DFT results

diamond cubic Si (space group Fd-3m), interstitial F next to interstitial O, charge 0, spin 1/2, about Cs symmetry, nucleus: Si with 4 Si at 2.34 to 2.36 Å, 5.39 Å from the atom with the most spin, mean of 2 alike by DD-PBE0 on HSE06 geometries (remark: this charge is never the stable one) -> atomic spin population (Voronoi partitioning) 0.028 electrons
4H-SiC (space group P63mc), interstitial Co, 4H polytype, charge 0, spin 1/2, about Cs symmetry, nucleus: Co with 4 C at 1.94 to 2.03 Å and 6 Si at 2.20 to 2.32 Å, part of the defect and with the most spin by DD-PBE0 on HSE06 geometries (remark: this charge is never the stable one) -> atomic spin population (Voronoi partitioning) 0.777 electrons
monoclinic HfO2 (space group P21/c), vacancy of O next to a vacancy of O, charge -1, spin 1/2, on the O site with 4 Hf at a mean 2.20 Å and the O site with 4 Hf at a mean 2.20 Å, about Ci symmetry, nucleus: Hf with 5 O at 2.05 to 2.25 Å, with the most spin, mean of 2 alike by PBEsol on HSE06 geometries -> atomic spin population (Voronoi partitioning) 0.245 electrons